We ran DFT-HSE06 on Ag₃AsSe₄ (space group P4̄3m, #215) (biaxial ε_∥ = -0.8%, (111) plane) (remark: doubtful) and found that its calculated E_g^dir is 0.678 eV. We ran vdW-DF-cx on CsZnAs (space group P6₃/mmc, #194) and found that its calculated E_g^dir is 0.460 eV.